Calculations on monoclinic Ti₄Ge₂SnPb in P2/m with GGA-PBEsol yield a density of states N(E) averaged over approximately E_F ± 0.4 eV of 0.681 states/eV per atom.
With r²SCAN, we obtain for orthorhombic VTi₅N₃ in Cmmm a cell length a of 6.975 Å, a lattice parameter b of 20.57 Å and a lattice parameter c of 3.000 Å.
Calculations on the (010) facet of monoclinic HgN₂ in C2/m (film thickness 8.7 Å) with HSE03 yield a theoretical energy band gap of 1.92 eV.
Calculations on orthorhombic Cd₂MgSSe₂ in Imm2 with GGA-PBEsol yield a Voigt–Reuss–Hill shear modulus of 15.93 GPa, an E_Hill of 43.45 GPa, a Voigt-Reuss-Hill Poisson ratio ν_VRH of 0.364, a longitudinal sound velocity v_l (polycrystalline) of 4.001 km s⁻¹ and a v_t (polycrystal) of 1.853 km s⁻¹.
With PET-OMAD-S (machine-learned potential), we obtain for tetragonal CuGeP₂ in I-42d an elastic stiffness coefficient c44 of 27.96 GPa and a Voigt-Reuss-Hill Poisson ratio ν_VRH of 0.398.
Calculations on a W atom occupying a Si lattice site in hexagonal Hf₅Si₃ in P6₃/mcm (1 out of 12) with GGA-PBEsol yield a density of states N(E) averaged over approximately E_F ± 0.4 eV of 0.574 states/eV per atom.
Calculations on the (11-20) surface of Rh3Cu in R-3m (8.0 Å film) with LDA (remark: doubtful: it includes the strain energy of another functional's geometry) yield an E_surf of 2.80 J m⁻².
Calculations on MgCd3AsSe2I in P1 with r²SCAN yield a conduction-band effective mass of 0.13 mₑ.